Within r²SCAN, ordered BeHg₀.₅Zn₁.₅S₃ (C2, monoclinic) is found to have a hole mass (harmonic mean over directions) of 0.510 m_e.
Within WC, magnesium lead sulfide (Mg₂PbS₃) (P3̄m1, trigonal) is found to have a hole mass (harmonic mean over directions) of 0.409 m_e.
ScIn2AlN4 (R3m) was studied in PBEsol (remark: doubtful), where its hole mass (harmonic mean over directions) equals 0.604 m_e.
Within LDA, ordered Mg₀.₂Cd₀.₆Zn₀.₂S₀.₆Se₀.₄ (Cm, monoclinic) is found to have a hole mass (harmonic mean over directions) of 0.276 m_e.
Within r²SCAN+SOC, barium copper cadmium sulfide (Ba₂Cu₂Cd₂S₅) (C2/m, monoclinic) is found to have a hole mass (harmonic mean over directions) of 0.708 m_e.
Within MS0, CdSbP (C2, monoclinic) is found to have a hole mass (harmonic mean over directions) of 0.187 m_e.
Within rVV10, a freestanding sheet of WTe₂ (tungsten(IV) telluride) (P6̄m2, hexagonal) (3L) (remark: doubtful) is found to have a hole mass (harmonic mean over directions) of 0.428 m_e.
Within LDA, calcium platinum oxide (Ca₂PtO₄) (Pbam, orthorhombic) (remark: doubtful) is found to have a hole mass (harmonic mean over directions) of 2.028 m_e.
iridium rhodium phosphide (IrRhP₄) (Pc, monoclinic) was studied in LDA (remark: doubtful), where its hole mass (harmonic mean over directions) equals 0.324 m_e.
calcium magnesium sulfide (CaMgS₂) (Cmcm, orthorhombic) was studied in SG4 (remark: doubtful), where its hole mass (harmonic mean over directions) equals 0.496 m_e.
BiTeCl (P63mc) was studied in r²SCAN+D3(BJ), where its hole mass (harmonic mean over directions) equals 0.799 m_e.
Within r²SCAN+D3(BJ), a sheet of SnPt2O6 (C2/m) (1 layer) is found to have a hole mass (harmonic mean over directions) of 1.668 m_e.